DFT (LDA) gives the (101) surface of Y4ScCu5 (space group P4/mmm) (13.3 Å film) an electron work function of 3.68 eV.